First-principles data

* Fr2YbI4 (I4/mmm): r2SCAN+rVV10 first-neighbor distance r(Yb–I) 3.03 Å, first-neighbor distance r(Fr–I) 3.85 Å
* Sc5ZnAl4 (P4/mmm, #123): r²SCAN first-neighbor distance r(Sc–Zn) 2.88 Å, first-neighbor distance r(Sc–Al) 2.91 Å
* K2ZnSnTe4 (I-42m, #121): r2SCAN+rVV10 first-neighbor distance r(Zn–Te) 2.71 Å, first-neighbor distance r(Sn–Te) 2.77 Å, smallest potassium–potassium separation d_min 3.55 Å
* Ca2HgOsO6 (R3): r²SCAN first-neighbor distance r(Os–O) 1.86 Å, first-neighbor distance r(Hg–O) 2.19 Å, first-neighbor distance r(Ca–O) 2.29 Å
* C12H11FO4S (P-1, #2): r2SCAN+rVV10 first-neighbor distance r(C–H) 1.08 Å, first-neighbor distance r(C–O) 1.21 Å, smallest carbon–carbon separation d_min 1.36 Å, first-neighbor distance r(C–F) 1.36 Å, first-neighbor distance r(O–S) 1.51 Å
* CsRbAgP (Ama2, #40): r2SCAN+rVV10 first-neighbor distance r(Ag–P) 2.44 Å, first-neighbor distance r(Rb–P) 3.54 Å, first-neighbor distance r(Cs–Rb) 3.60 Å
* CuCoPdO4 (Imma, #74): r2SCAN+U first-neighbor distance r(Co–O) 1.93 Å, first-neighbor distance r(Cu–O) 1.97 Å, first-neighbor distance r(Pd–O) 2.03 Å
* Ca2Ag2F7 (C2/m, #12): r²SCAN first-neighbor distance r(Ag–F) 2.06 Å, first-neighbor distance r(Ca–F) 2.22 Å